crystal & case & theory & Al–O distance (bond formed in the reaction) [Å] & MBO of the Al–O bond that forms in the reaction \\
\hline
product complex for the gas-phase ligand-exchange reaction TaH$_2$(CH$_3$O)$_3$ + AlH$_3$ → TaH$_3$(CH$_3$O)$_2$ + AlH$_2$(CH$_3$O) & spin multiplicity 1 & ωB97X-D3(BJ) & 1.82 & 0.69 \\